We ran Boltzmann equation in r2SCAN+U, with Hf's mass set to 50.9 on HfO8V3 (No. 7) (temperature: 300, mass of: Hf, mass: 50.9) and found that its mean width of the phonons, as a share of their frequency, at 300 K by the Boltzmann equation in r2SCAN+U, with one element's mass changed is 3.51 %, its share of the lattice thermal conductivity that is tunnelling between modes at 300 K by the Boltzmann equation in r2SCAN+U, with one element's mass changed is 29.79 %, its share of the heat-carrying phonons' scattering that is by four-phonon collisions at 300 K by the Boltzmann equation in r2SCAN+U, with one element's mass changed is 6.1 % and its free path beyond which half of the heat is carried at 300 K by the Boltzmann equation in r2SCAN+U, with one element's mass changed is 17.0 nm.
When BMoO3 (No. 167) (temperature: 300, mass of: Mo, mass: 45.0) is calculated with Boltzmann equation in r2SCAN+U, with Mo's mass set to 45, the mean width of the phonons, as a share of their frequency, at 300 K by the Boltzmann equation in r2SCAN+U, with one element's mass changed is 0.51 %, the share of the lattice thermal conductivity that is tunnelling between modes at 300 K by the Boltzmann equation in r2SCAN+U, with one element's mass changed is 0.92 %, the share of the heat-carrying phonons' scattering that is by four-phonon collisions at 300 K by the Boltzmann equation in r2SCAN+U, with one element's mass changed is 5.1 % and the free path beyond which half of the heat is carried at 300 K by the Boltzmann equation in r2SCAN+U, with one element's mass changed is 78.0 nm.
When AlKO8V3 (No. 8) (temperature: 300, mass of: K, mass: 85.5) is calculated with Boltzmann equation in r2SCAN+U, with K's mass set to 85.5, the mean width of the phonons, as a share of their frequency, at 300 K by the Boltzmann equation in r2SCAN+U, with one element's mass changed is 3.12 %, the share of the lattice thermal conductivity that is tunnelling between modes at 300 K by the Boltzmann equation in r2SCAN+U, with one element's mass changed is 10.55 %, the share of the heat-carrying phonons' scattering that is by four-phonon collisions at 300 K by the Boltzmann equation in r2SCAN+U, with one element's mass changed is 8.6 % and the free path beyond which half of the heat is carried at 300 K by the Boltzmann equation in r2SCAN+U, with one element's mass changed is 12.3 nm.
We ran Boltzmann equation in r2SCAN+U, with O's mass set to 8 on double perovskite Ba2MnO6W (No. 225) (temperature: 300, mass of: O, mass: 8.0) and found that its mean width of the phonons, as a share of their frequency, at 300 K by the Boltzmann equation in r2SCAN+U, with one element's mass changed is 2.41 %, its share of the lattice thermal conductivity that is tunnelling between modes at 300 K by the Boltzmann equation in r2SCAN+U, with one element's mass changed is 7.00 %, its share of the heat-carrying phonons' scattering that is by four-phonon collisions at 300 K by the Boltzmann equation in r2SCAN+U, with one element's mass changed is 10.8 % and its free path beyond which half of the heat is carried at 300 K by the Boltzmann equation in r2SCAN+U, with one element's mass changed is 10.9 nm.
We ran Boltzmann equation in r2SCAN+U, with V's mass set to 184 on Fe2VF6 (P42/mnm) (temperature: 300, grain: 50, mass of: V, mass: 184.0) and found that its mean width of the phonons, as a share of their frequency, at 300 K by the Boltzmann equation in r2SCAN+U, with one element's mass changed is 2.27 %, its share of the lattice thermal conductivity that is tunnelling between modes at 300 K by the Boltzmann equation in r2SCAN+U, with one element's mass changed is 5.24 %, its share of the heat-carrying phonons' scattering that is by four-phonon collisions at 300 K by the Boltzmann equation in r2SCAN+U, with one element's mass changed is 9.5 % and its free path beyond which half of the heat is carried at 300 K by the Boltzmann equation in r2SCAN+U, with one element's mass changed is 38.3 nm.
We ran Boltzmann equation in r2SCAN+U, with Mg's mass set to 58.7 on MgNiO2 (No. 166) (temperature: 300, grain: 20, mass of: Mg, mass: 58.7) and found that its mean width of the phonons, as a share of their frequency, at 300 K by the Boltzmann equation in r2SCAN+U, with one element's mass changed is 1.68 %, its share of the lattice thermal conductivity that is tunnelling between modes at 300 K by the Boltzmann equation in r2SCAN+U, with one element's mass changed is 0.99 %, its share of the heat-carrying phonons' scattering that is by four-phonon collisions at 300 K by the Boltzmann equation in r2SCAN+U, with one element's mass changed is 5.6 % and its free path beyond which half of the heat is carried at 300 K by the Boltzmann equation in r2SCAN+U, with one element's mass changed is 75.0 nm.